DFT results

compound, system, theory, remark, highest zone-center phonon [cm-1], experiment
diamond (carbon), "[001], [110] shear strain component = +2.25%", AIREBO (force field), without LO-TO splitting, 1661, "unstrained C (diamond, Fd-3m): highest zone-centre phonon = 1332 cm⁻¹ (single crystal, T2g, Raman)"